{"formula": "amorphous In-Zn-O with In:Zn = 1:5", "case": "O atom (bonded to 2 In and 2 Zn; 3.76 Å from the defect) at interstitial H (charge -1; as a hydroxyl; nearest metals Zn at 2.3 Å, Zn at 2.3 Å, Zn at 2.6 Å, In at 2.6 Å and In at 2.6 Å)", "xc": "HSE06 on r2SCAN geometries", "remark": "such values missed their lab check; a learned potential made the glass; metals trap two of the electrons, and in HSE06 such forms are almost never as stable as charge +1", "¹⁷O quadrupolar coupling constant C_Q [MHz]": 1.51}
{"formula": "amorphous Ga2O3", "case": "O atom (bonded to 3 Ga; 2.89 Å from the defect) at an O vacancy (charge +2; the missing O was bonded to 3 Ga; nearest metals Ga at 2.1 Å, Ga at 2.1 Å, Ga at 2.2 Å, Ga at 3.1 Å and Ga at 3.1 Å)", "xc": "r2SCAN", "remark": "such values missed their lab check; a learned potential made the glass", "¹⁷O quadrupolar coupling constant C_Q [MHz]": 5.79, "ηQ": 0.75}
{"formula": "amorphous In-Ga-O with In:Ga = 1:1", "case": "O atom (bonded to 2 In and 2 Ga; 3.84 Å from the defect) at interstitial H (charge -1; as H on metal; nearest metals Ga at 1.7 Å, Ga at 2.0 Å, In at 3.1 Å, In at 3.1 Å and In at 3.3 Å)", "xc": "r2SCAN", "remark": "such values missed their lab check; a learned potential made the glass; usually not the lowest form at this charge", "¹⁷O quadrupolar coupling constant C_Q [MHz]": 2.92, "ηQ": 0.68}
{"formula": "amorphous In-Zn-O with In:Zn = 1:2", "case": "O atom (bonded to 2 In and 1 Zn at 1.93 to 2.12 Å), quenched structure 7, no defects", "xc": "HSE06 on r2SCAN geometries", "remark": "such values missed their lab check; a learned potential made the glass; the sign means little, as η is near 1", "¹⁷O quadrupolar coupling constant C_Q [MHz]": 5.44}
{"formula": "amorphous multicomponent oxide with In, Ga and Zn cations in a mole ratio of 3:2:1", "case": "O atom (bonded to 1 In and 2 Ga; 3.90 Å from the defect) at interstitial H (charge +1; as a hydroxyl; nearest metals In at 2.6 Å, In at 2.7 Å, In at 2.7 Å, Ga at 2.8 Å and In at 3.0 Å)", "xc": "HSE06 on r2SCAN geometries", "remark": "such values missed their lab check; a learned potential made the glass", "¹⁷O quadrupolar coupling constant C_Q [MHz]": 5.75}
{"formula": "amorphous In-Ga-O with In:Ga = 3:1", "case": "O atom (bonded to 3 In and 1 Ga; 2.90 Å from the defect) at an O vacancy holding two H (charge 0; as two H on metals; the missing O was bonded to 4 In; nearest metals In at 2.2 Å, In at 2.2 Å, In at 2.2 Å, In at 2.4 Å and In at 3.7 Å)", "xc": "r2SCAN", "remark": "such values missed their lab check; a learned potential made the glass", "¹⁷O quadrupolar coupling constant C_Q [MHz]": -1.72, "ηQ": 0.53}
{"formula": "amorphous multicomponent oxide with In, Ga and Zn cations in a mole ratio of 5:1:3", "case": "O atom (bonded to 1 In, 1 Ga and 1 Zn at 1.82 to 2.17 Å) (the higher in coupling of 2 such), quenched structure 6, no defects", "xc": "r2SCAN", "remark": "such values missed their lab check; a learned potential made the glass", "¹⁷O quadrupolar coupling constant C_Q [MHz]": 5.78, "ηQ": 0.10}
{"formula": "amorphous In-Ga-O with In:Ga = 1:5", "case": "O atom (bonded to 1 In and 3 Ga at 1.83 to 2.62 Å), quenched structure 5, no defects", "xc": "r2SCAN", "remark": "such values missed their lab check; a learned potential made the glass", "¹⁷O quadrupolar coupling constant C_Q [MHz]": 4.05, "ηQ": 0.74}
{"formula": "amorphous Ga-Zn oxide (Ga:Zn = 1:2)", "case": "O atom (bonded to 2 Ga and 1 Zn; 3.58 Å from the defect) at interstitial H (charge -1; as a hydroxyl; nearest metals Zn at 2.4 Å, Zn at 2.5 Å, Zn at 2.6 Å, Zn at 2.6 Å and Ga at 3.2 Å)", "xc": "r2SCAN", "remark": "such values missed their lab check; a learned potential made the glass; metals trap two of the electrons, and in HSE06 such forms are almost never as stable as charge +1; includes a lasting rearrangement of the glass", "¹⁷O quadrupolar coupling constant C_Q [MHz]": 4.56, "ηQ": 0.70}
{"formula": "amorphous In-Ga-O with In:Ga = 1:2", "case": "O atom (bonded to 1 In and 2 Ga; 3.15 Å from the defect) at interstitial H (charge -1; as H on metal; nearest metals Ga at 1.6 Å, Ga at 1.8 Å, Ga at 2.9 Å, Ga at 3.1 Å and In at 3.2 Å)", "xc": "LAK on r2SCAN geometries", "remark": "such values missed their lab check; a learned potential made the glass; usually not the lowest form at this charge; includes a lasting rearrangement of the glass", "¹⁷O quadrupolar coupling constant C_Q [MHz]": 6.10}
{"formula": "amorphous multicomponent oxide with In, Ga and Zn cations in a mole ratio of 1:4:1", "case": "O atom (neighbours Ga at 1.96 Å (which has 4 O), Ga at 1.96 Å (4 O), In at 2.19 Å (5 O), Zn at 2.21 Å (5 O); 3.25 Å from the defect) at interstitial H (charge -1; as H on metal; nearest metals In at 1.8 Å, In at 3.0 Å, Ga at 3.1 Å, Ga at 3.2 Å and Ga at 3.2 Å)", "xc": "r2SCAN", "remark": "such values missed their lab check; a learned potential made the glass; usually not the lowest form at this charge; includes a lasting rearrangement of the glass", "¹⁷O quadrupolar coupling constant C_Q [MHz]": -3.20, "ηQ": 0.66}
{"formula": "amorphous Ga-Zn-O with Ga:Zn = 5:1", "case": "O atom (bonded to 3 Ga; 3.09 Å from the defect) at an O vacancy (charge 0; the missing O was bonded to 2 Ga and 1 Zn; nearest metals Ga at 1.6 Å, Ga at 1.6 Å, Zn at 2.3 Å, Ga at 2.9 Å and Ga at 3.2 Å)", "xc": "HSE06 on r2SCAN geometries", "remark": "such values missed their lab check; a learned potential made the glass", "¹⁷O quadrupolar coupling constant C_Q [MHz]": 5.58}